{"compound": "Sb1 Ta1 Ti1", "space_group": "I4/mmm, tetragonal", "method": "r2SCAN", "product of resistivity and electron mean free path along the least favourable axis [×10⁻¹⁶ Ω m²]": 54.3}
{"compound": "Au5GaSn4", "space_group": "P1", "method": "r2SCAN", "product of resistivity and electron mean free path along the least favourable axis [×10⁻¹⁶ Ω m²]": 17.1}
{"compound": "Au3 Ca2 Y1", "space_group": "Cmmm, orthorhombic", "method": "r2SCAN", "product of resistivity and electron mean free path along the least favourable axis [×10⁻¹⁶ Ω m²]": 17.1}
{"compound": "Bi2 In2 K3", "space_group": "Immm, orthorhombic", "method": "r2SCAN+rVV10", "product of resistivity and electron mean free path along the least favourable axis [×10⁻¹⁶ Ω m²]": 462}